Calculated properties

At the DFT (PBEsol) level, the TiN gate on the HfO2/SiO2 dielectric bilayer (2.75 nm/0.4 nm) with 3 O-plane and 4 contact-plane sites unoccupied and a cap plane containing 2 aluminum and 1 tantalum atoms shows a work of separation of 9.12 J/m².

At the DFT (PBEsol) level, Ir on BO2-ended BaZrO3 at −2% strain, with Sr and Ti in its skin shows a work of separation of 3.31 J/m².

At the DFT (PBEsol) level, the NbN gate on 1.4 nm HfO2 with a 0.8 nm SiO2 interfacial layer (1 C + 2 N in the O plane, 2 Hf + 2 Y in the contact plane, 4 C in the 2nd plane) shows a work of separation of 7.81 J/m².

At the DFT (PBE) level, a Σ7(21-30) ruthenium bicrystal with both B and Ta at the interface shows a work of separation of 5.14 J/m², a segregation energy of -1.46 eV per solute, an embrittling potency of -0.239 eV per solute and a segregation energy of the least bound solute of -0.898 eV.

At the DFT (PBEsol) level, type-B NiSi2 on silicon doped at 3 × 10²⁰ cm⁻³ with arsenic occupying 1/3 of the sites in plane 0 shows a work of separation of 2.43 J/m².

At the PBEsol rigid separation level, TiC on 2.8 nm HfO2 and 0.4 nm SiO2, cap plane with 3 Ta, oxygen plane with 3 vacant, contact plane with 4 vacant shows a work of separation of 10.5 J/m².

At the DFT (PBE) level, Zr3Si5 on Si, 1/3 Al in plane 1, doped to 2.5 × 10²⁰ cm⁻³ shows a work of separation of 2.46 J/m².

According to VASP (PBEsol), the ruthenium (10-12) twin interface containing aluminum and germanium solutes has a work of separation of 5.47 J/m², an embrittling potency of 0.895 eV per solute and a boundary expansion of 0.792 Å.

At the DFT code (PBE) level, Ir Σ5(210) GB + Zr shows a work of separation of 4.72 J/m², a segregation energy of -1.02 eV per solute, an embrittling potency of -0.230 eV per solute and a segregation energy of the least bound solute of -1.02 eV.

At the DFT (PBEsol) level, HfN/HfO2 (2.6 nm)/SiO2 (0.4 nm) with 2 N in the oxygen plane shows a work of separation of 6.06 J/m².

At the DFT (PBE) level, TaC/HfO2 (1.8 nm)/SiO2 (0.7 nm) with 3 N in the oxygen plane shows a work of separation of 6.47 J/m².

At the DFT (PBE) level, CoSi2 on Si, type B, 1/3 P in plane 2, doped to 1.5 × 10²⁰ cm⁻³ shows a work of separation of 2.61 J/m².

According to DFT (PBEsol), Au/Ru/BaZrO3 (BO2 termination, ε = +0%, Ca-modified oxide surface) has a work of separation of 3.23 J/m².

According to our DFT code (PBE), Cu Σ5(210) with C and Zr has a work of separation of 2.64 J/m², a segregation energy of -1.55 eV per solute and a boundary expansion of 1.07 Å.

According to DFT (PBE), the MoC-gated HfO2/SiO2 (2.5 nm/0.7 nm) dielectric stack with 2 Al on cap-plane sites has a work of separation of 5.21 J/m².

At the DFT (PBEsol) level, the Lu-first Y3Si5/Si interface at a doping concentration of 3 × 10²⁰ cm⁻³ shows a work of separation of 2.76 J/m² and a Fermi level's depth in the slab's own bands of 0.015 eV.

At the DFT (PBEsol) level, the La/InP(110) interface with an interlayer of 3 atomic layers of MgS shows a work of separation of 1.20 J/m².

According to DFT (PBEsol), the ZrN/HfO2/SiO2 structure (t_HfO2 = 1.8 nm, t_SiO2 = 0.7 nm) containing 1 cap-plane Zr, 3 O-plane N, 4 contact-plane Hf and 4 second-plane C atoms has a work of separation of 7.43 J/m².

According to VASP (PBEsol), W Σ5(310) GB + B has a work of separation of 6.38 J/m², an embrittling potency of -0.967 eV per solute, a segregation energy of the least bound solute of -4.62 eV and a boundary expansion of 0.401 Å.

According to VASP (PBEsol), a Σ7(21-30) titanium bicrystal with Ni solute at the interface has a work of separation of 3.80 J/m², a segregation energy of -0.853 eV per solute, a segregation energy of the least bound solute of -0.853 eV and a boundary expansion of 0.230 Å.

According to VASP (PBEsol), the Cu Σ5(100) twist grain boundary co-doped with Nb and Zr has a work of separation of 3.24 J/m², an embrittling potency of -0.635 eV per solute and a boundary expansion of 1.36 Å.

At the DFT (PBEsol) level, the Au/GaP(110) interface with an interlayer of 2 atomic layers of ZnS shows a work of separation of 1.26 J/m² and a pinning slope S of 0.23.

At the VASP (PBEsol) level, Cu Σ5(310) GB + B shows a work of separation of 3.56 J/m², a segregation energy of -1.49 eV per solute, a segregation energy of the least bound solute of -1.49 eV and a boundary expansion of 0.497 Å.

According to VASP (PBEsol), the W Σ5(210) GB with both B and C has a work of separation of 6.18 J/m² and a boundary expansion of 0.715 Å.